DFT results

tetragonal Cu1 P1 Si1 Ti1 (space group P4/nmm)
functional: r2SCAN meta-GGA
magnitude of the Cu quadrupole coupling constant: 11.7 MHz
max. NQR freq. (Cu): 5.86 MHz
principal EFG component Vzz at the Si site: -3.28 ×10²¹ V/m²
EFG asymmetry parameter η at the Si site: 0.00
principal EFG component Vzz at the P site: 4.41 ×10²¹ V/m²
EFG asymmetry parameter η at the P site: 0.00

SrCa2CuF8 (space group P-1)
functional: r2SCAN+U
magnitude of the Ca quadrupole coupling constant: 1.51 MHz
max. NQR freq. (Ca): 0.312 MHz
principal EFG component Vzz at the Cu site: -17.9 ×10²¹ V/m²
EFG asymmetry parameter η at the Cu site: 0.18
magnitude of the Cu quadrupole coupling constant: 95.0 MHz
max. NQR freq. (Cu): 47.8 MHz

V4As2N (space group Pbam)
functional: r2SCAN meta-GGA
magnitude of the N quadrupole coupling constant: 0.588 MHz
max. NQR freq. (N): 0.442 MHz

SrRh5As2 (space group Immm)
functional: r2SCAN meta-GGA
magnitude of the As quadrupole coupling constant: 77.5 MHz
max. NQR freq. (As): 38.8 MHz

K3B6O10Cl (space group R3m)
functional: r2SCAN meta-GGA
magnitude of the Cl quadrupole coupling constant: 2.69 MHz
max. NQR freq. (Cl): 1.34 MHz

VSbO2 (space group C2/m)
functional: r2SCAN+U
magnitude of the Sb quadrupole coupling constant: 497 MHz
max. NQR freq. (Sb): 149 MHz
principal EFG component Vzz at the O site: 3.54 ×10²¹ V/m²
EFG asymmetry parameter η at the O site: 0.20
magnitude of the O quadrupole coupling constant: 2.19 MHz
max. NQR freq. (O): 0.651 MHz

hexagonal Al3 La1 Sc5 (space group P6₃/mcm)
functional: r2SCAN meta-GGA
magnitude of the Al quadrupole coupling constant: 2.55 MHz
max. NQR freq. (Al): 0.678 MHz

hexagonal ordered Hf₀.₇₅Zr₀.₂₅ (space group P6₃/mmc)
functional: r2SCAN meta-GGA
magnitude of the Zr quadrupole coupling constant: 19.6 MHz
max. NQR freq. (Zr): 5.89 MHz